Computed values

At the SOGGA level, Mg₃RhAg [C2/c] shows an average DOS within approximately ±0.4 eV of the Fermi level of 0.396 states/eV per atom.
At the mBEEF level, a (001)-cut slab of Pd₂Ni (about 12 Å thick ({110} on the underlying cubic axes), with Pt for the outermost Pd) shows an average DOS within approximately ±0.2 eV of the Fermi level of 0.954 states/eV per atom, a degree of spin polarisation around EF of -56.38 % and a maximum spin magnetic moment on a single atom of 1.132 μB.
At the SevenNet-l3i5 (machine-learned potential) level, MgPbSSe [C2/m] shows an atomic volume of 23.9 Å³ per atom.
At the r²SCAN level, Oᵢ⁰ in CsAgZrF₆ [P312] (27-atom cell, from the pure elements) (remark: doubtful) shows a formation energy E_f of 1.69 eV.